Calculated properties

adsorbate-free Ta(110), surface Ta atom (bonded to 10 Ta, and to N of the adsorbate; 0.1 Å above the adsorbate-free surface's top heavy atom) beside intact adsorbed pyridine, coverage 0.81 per nm² by r2SCAN+rVV10 -> length of the shortest tantalum–tantalum bond 2.83 angstrom, d_max(Ta–Ta) 3.41 angstrom, d(Ta–N_ads) 2.03 angstrom